{"formula": "FeIrRh", "sg": "P4/mmm", "xc": "DFT-r2SCAN", "D_calc [g/cc]": 14.46, "energy above the lowest-energy combination of other phases [meV/atom]": 63, "cohesive energy [eV/atom]": 5.84, "density of states at the Fermi energy [per eV per atom]": 0.67}
{"formula": "AlLuO₄Sr", "sg": "I4mm", "xc": "DFT-r2SCAN", "D_calc [g/cc]": 7.24, "energy above the lowest-energy combination of other phases [meV/atom]": 93, "cohesive energy [eV/atom]": 6.40}